DFT results

Within PW6B95-D3(BJ)//ωB97X-D3(BJ), the gas-phase protolysis Hf(CH3O)I3 + CH3OH → Hf(CH3O)2I2 + HI (remark: the same calculation in ωB97M-V missed its lab check on activation energies) is found to have an activation enthalpy at 298 K (from separated reactants, singlet path) of 7.3 kJ/mol.